Calculated properties

compound  case  functional  remark  log10 of the rate constant in s⁻¹ (200 °C)  log10 of the rate constant in s⁻¹ (300 °C)  log10 of the rate constant in s⁻¹ (400 °C)
oxygen in-diffusion at the Si/Ti-terminated C54-TiSi₂(131) surface  axes a < b < c, the most weakly bound atom of an adsorbed layer of 9.5 O atoms/nm² (7 per cell), with the others left on the surface, from its most stable site on the surface to that up to 2.15 Å deep  BEEF-vdW + harmonic transition-state theory on rescaled rev-vdW-DF2 geometries and vibrations  not checked against measurements  2.8  4.6  5.8